hexagonal AgSrP [#194] by r2SCAN → electron mass m* in the basal (ab) plane 0.39 mₑ, conduction-band effective mass along c 1.6 mₑ
Li4RaB2N4 [C2/c] by r2SCAN → electron mass in a direction 4° away from the perpendicular to the b–c plane 0.42 mₑ, effective electron mass at 4° to the c direction 0.57 mₑ, effective electron mass in the b direction 0.64 mₑ
Ga2Se3 [C2/m] by r²SCAN+rVV10 → effective electron mass in the b direction 0.18 mₑ, effective electron mass at 2° to the c direction 0.34 mₑ, electron mass in a direction 2° away from the perpendicular to the b–c plane 1.5 mₑ
monoclinic NbGa11La6O28 [#5] by r2SCAN → conduction-band effective mass along c 2.9 mₑ, effective electron mass in the b direction 6.4 mₑ, electron effective mass perpendicular to the bc plane 18 mₑ
monoclinic CO2Cl2 [#12] by r²SCAN+rVV10 → m_e* at 21° from [10−1] 5.2 mₑ, effective electron mass in the b direction 12 mₑ, m_e* at 5° from [101] 19 mₑ
orthorhombic Rb5SbO4F2 [#38] by r2SCAN → effective electron mass in the b direction 0.52 mₑ, conduction-band effective mass along c 0.56 mₑ, electron effective mass along a 0.59 mₑ
monoclinic MnRb3O3 [#14] by r²SCAN+U → electron mass in a direction 10° away from the perpendicular to the b–c plane 2.3 mₑ, effective electron mass at 10° to the c direction 3.6 mₑ, effective electron mass in the b direction 6.7 mₑ
hexagonal ZnCdRb2P2 [#187] by r²SCAN+rVV10 → electron mass m* in the basal (ab) plane 0.091 mₑ, conduction-band effective mass along c 0.41 mₑ